Calculated properties

Compound, Symmetry, System, Functional, Remark, Principal ¹⁷O hyperfine value (smallest in size) [MHz], Principal ¹⁷O hyperfine value (middle in size) [MHz], Principal ¹⁷O hyperfine value (largest in size) [MHz], Core-polarization part of the isotropic ¹⁷O hyperfine coupling [MHz]
α-alumina, -, "La incorporated on the Al sublattice complexed with La incorporated on the Al sublattice (LaAl–LaAl), charge -1, spin 1/2, about C1 symmetry, nucleus: O with 3 Al at 1.81 to 2.01 Å and 1 La at 2.45 Å, 2.45 Å from the atom with the most spin", HSE, -, -53.5, -53.8, -63.9, 1.38
hafnon (hafnium silicate), -, "O monovacancy complexed with antisite Si on the Hf sublattice (VO–SiHf), charge -1, spin 1/2, about C1 symmetry, nucleus: O with 1 Si at 1.61 Å and 1 Hf at 2.02 Å, 2.54 Å from the atom with the most spin", HSE, -, -16.8, -16.9, -33.0, 3.89
HfZrO4, Pc, "Mg on Hf's site next to N on O's site, polar orthorhombic phase, Hf and Zr in alternate (001) planes, charge +2, spin 1/2, on the O site with 2 Hf and 1 Zr at a mean 2.11 Å, about C1 symmetry, nucleus: O with 1 N at 1.36 Å, 2 Zr at 2.25 to 2.40 Å and 1 Mg at 2.33 Å, 1.36 Å from the atom with the most spin", HSE, -, 5.38, 7.57, -66.2, 17.6
low quartz (silica), -, "Ir incorporated on the Si sublattice (IrSi), charge -1, spin 1, about C2 symmetry, nucleus: O with 1 Si at 1.60 Å and 1 Ir at 1.95 Å, 1.95 Å from the atom with the most spin, mean of 2 alike", HSE, -, 4.33, 6.10, -26.6, 7.78
β-gallium oxide, -, "Ge incorporated on the Ga sublattice complexed with C incorporated on the O sublattice (GeGa–CO), charge 0, spin 1/2, on the Ga site with 4 O at a mean 1.84 Å and the O site with 3 Ga at a mean 1.87 Å, about C1 symmetry, nucleus: O with 1 Ge at 1.79 Å and 2 Ga at 1.98 to 2.03 Å, 2.97 Å from the atom with the most spin", HSE, -, -4.65, -4.86, -14.7, 2.39
wurtzite ZnO, P63mc, "Cr on Zn's site, charge +1, spin 3/2, about Cs symmetry, nucleus: O with 1 Cr at 1.91 Å and 3 Zn at 1.99 to 2.04 Å, 1.91 Å from the atom with the most spin, mean of 2 alike", HSE, -, -4.10, -8.61, -13.9, 1.35
monoclinic zirconia, -, "Si incorporated on the Zr sublattice complexed with Ca incorporated on the Zr sublattice (SiZr–CaZr), charge -1, spin 1/2, about C1 symmetry, nucleus: O with 3 Zr at 2.03 to 2.14 Å, 2.73 Å from the atom with the most spin", HSE, this charge is never the stable one, -1.24, -1.32, -15.5, 3.82
rutile titanium dioxide, "P4_2/mnm, No. 136", "Co incorporated on the Ti sublattice (CoTi), charge +1, spin 1, about C1 symmetry, nucleus: O with 3 Ti at 1.90 to 2.02 Å, 2.83 Å from the atom with the most spin", HSE, this charge is never the stable one, -0.04, 0.13, -5.20, 1.32